Calculated properties

CdIn2F4 in No. 139 by HSE06 → theoretical smallest direct gap 1.98 eV